First-principles data

Calculations on a C-on-O substitution in alpha-SnO (site fraction 1/16) with r2SCAN+rVV10 yield a cell parameter a of 3.791 angstrom, a unit cell dimension c of 4.711 angstrom, a mean dopant–neighbour distance over the 4 closest atoms of 2.163 angstrom and a relative change in volume per atom of -1.138 %.

With DFT (r2SCAN), we obtain for In<sub>3</sub>La<sub>9</sub>N<sub>2</sub> (space group P-3m1, trigonal) a cell parameter a of 7.278 angstrom and a unit cell dimension c of 8.919 angstrom.

Calculations on a Sb-on-Cu substitution in CuPt<sub>7</sub> (space group Fm-3m, cubic) (site fraction 1/4) with DFT (r2SCAN) yield a cell parameter a of 7.849 angstrom, a mean dopant–neighbour distance over the 12 closest atoms of 2.825 angstrom and a relative change in volume per atom of 1.696 %.

Measurements on ZnAl2Te4 (I-4) find a = 5.904, c = 12.05 Å (defect chalcopyrite, 298 K, structure type marked uncertain). Calculations on ZnAl2Te4 (space group I-4) with hybrid DFT (HSE06) yield a cell parameter a of 6.037 angstrom and a unit cell dimension c of 11.87 angstrom.

With hybrid DFT (HSE06), we obtain for a S-on-N substitution in MoNa<sub>5</sub>NO<sub>4</sub> (space group Cmcm, orthorhombic) (site fraction 1/4) a cell parameter a of 9.894 angstrom, a lattice constant b of 5.870 angstrom, a unit cell dimension c of 10.66 angstrom, an average distance from the impurity site to its closest neighbour of 2.297 angstrom and a relative change in volume per atom of 2.493 %.

With hybrid DFT (HSE06), we obtain for TlRbI<sub>2</sub> (space group R3m, rhombohedral) a cell parameter a of 5.040 angstrom, a unit cell dimension c of 26.37 angstrom, a mass per unit volume of 4.670 g/cm³, an avg. NN distance r<sub>NN</sub> of 3.608 angstrom and a shortest interatomic distance of 3.571 angstrom.

With DFT (r2SCAN), we obtain for a Sn-on-vanadium substitution in W<sub>2</sub>V (space group I4/mmm, tetragonal) (site fraction 1/9) a cell parameter a of 3.128 angstrom, a unit cell dimension c of 9.345 angstrom, a mean dopant–neighbour distance over the 8 closest atoms of 2.767 angstrom and a relative change in volume per atom of 2.155 %.

Calculations on Sn<sub>4</sub>Si<sub>3</sub>Ge<sub>5</sub> (space group P1, triclinic) with DFT (r2SCAN) yield a cell parameter a of 10.79 angstrom, a lattice constant b of 10.79 angstrom and a unit cell dimension c of 11.05 angstrom.

When WVNbTa (Im-3m) is measured, the density is 12.65 g/cm³ (polycrystal, as-cast). With DFT (r2SCAN), we obtain for WVNbTa (space group F-43m, cubic) a cell parameter a of 6.394 angstrom, a mass per unit volume of 12.92 g/cm³, an avg. NN distance r<sub>NN</sub> of 2.769 angstrom and a shortest interatomic distance of 2.769 angstrom.

Calculations on Pt3NiCuAl3 (space group R3) with DFT (r2SCAN) yield a cell parameter a of 6.763 angstrom and a unit cell dimension c of 8.380 angstrom.

Calculations on CuBiO2 (space group C2/m) with hybrid DFT (HSE06) yield a cell parameter a of 11.54 angstrom, a lattice constant b of 3.587 angstrom, a unit cell dimension c of 6.920 angstrom, a mass per unit volume of 7.156 g/cm³, an avg. NN distance r<sub>NN</sub> of 1.893 angstrom and a lattice parameter β (conventional cell) of 99.45 deg.

Calculations on Ni6InSn (space group P4/mmm) with DFT (PBEsol) yield a cell parameter a of 3.681 angstrom and a unit cell dimension c of 7.354 angstrom.

Calculations on Sn<sub>2</sub>Ag<sub>4</sub>Se<sub>5</sub> (space group P-1, triclinic) with DFT (r2SCAN) yield a cell parameter a of 4.189 angstrom, a lattice constant b of 4.192 angstrom and a unit cell dimension c of 18.43 angstrom.

Calculations on a film, in (10-10) orientation, of AlZn<sub>2</sub>Y<sub>3</sub>Mg<sub>3</sub> (thickness ≈ 13 Å, indices referred to the ordered cell) with DFT (PBEsol) yield a cell parameter a of 4.061 angstrom, a lattice constant b of 7.579 angstrom, an avg. NN distance r<sub>NN</sub> of 2.867 angstrom and a height difference Δz between the highest and lowest atoms of 11.67 angstrom.

With DFT (r2SCAN), we obtain for Ti3GeN (space group Cmcm) a cell parameter a of 3.171 angstrom, a lattice constant b of 10.44 angstrom and a unit cell dimension c of 8.068 angstrom.

With DFT (PBEsol), we obtain for Mn substituting for Si in Fe3Si (space group Fm-3m) (1 in 8) a cell parameter a of 5.532 angstrom, a mean dopant–neighbour distance over the 8 closest atoms of 2.391 angstrom and a relative change in volume per atom of 0.217 %.